Compound, Space group, observed, Method, Remark, Theoretical band gap [eV]
indium arsenide (InAs), "Pbam, no. 55", "InAs (phase not stated): band gap 0.36 eV (direct, approximate value)", G0W0 with spin-orbit coupling, -, 0.29
Sm3RhO7, "Cmcm, no. 63", -, HSE06, 4f levels left out, 0.91
Fe5Co5Al6Si4, "P4/m, no. 83", -, r2SCAN, -, 0.00
Ge9Si, I-4, -, HSE06, -, 0.89
LiTaSF4, "Imm2, no. 44", -, r2SCANh, -, 4.67
Cd2(CN2)S, P-4m2, -, HSE06, -, 2.65
ordered Hf0.5Ti0.5O2, "P21, no. 4", "Hf0.5Ti0.5O2 (orthorhombic, Pbcn): optical gap 3.42 eV (film, annealed, indirect allowed transition, XPS Hf:Ti 0.38:0.62, optical absorption)", HSE06, -, 4.32
potassium cuprate(III) (KCuO2), "Pmmm, no. 47", -, HSE06, -, 2.59
TlBa2NbO6, "I4/m, no. 87", -, G0W0 with spin-orbit coupling, -, 3.84
cesium hexafluorotantalate (CsTaF6), "R-3, no. 148", -, HSE06, -, 8.63
hexagonal InGaO3, -, "InGaO3 (β-Ga2O3 type, C2/m): band gap 3.3 eV (approximate)", HSE06, -, 3.31
Cd5P2I4, "Cm, no. 8", -, r2SCAN+rVV10, -, 1.61
Cu3VTe4, I-4c2, -, HSE06, -, 0.66
willemite-II silicon nitride, -, Si3N4 (amorphous): band gap 5.0 eV (approximate value), TASK, -, 5.69
ZrO(SeO3), Pnma, -, HSE06, -, 5.18
nickel sulfate (NiSO4), "Cmcm, no. 63", -, HSE06, -, 5.06